Calculated properties

Formula; System; Theory; Remark; ΔQ relative to Ta self-diffusion (ΔEm − Eb, vacancy mechanism, Eb > 0 for attraction) [eV]
Pd on Ta's site in amorphous Ta50C25N25; mean over sites; PBEsol on r2SCAN geometries; "not checked against measurements; a learned potential made the glass; some hops end in hardly any well; some hops differ from the host atom's; only 2 sites gave a value; sites were chosen for an easy hop of the host's atom"; -1.03
Ge on Ta's site in amorphous Cu50Ta50; mean over sites; r2SCAN; "this method missed its lab check; a learned potential made the glass; only 1 site gave a value; sites were chosen for an easy hop of the host's atom"; -0.10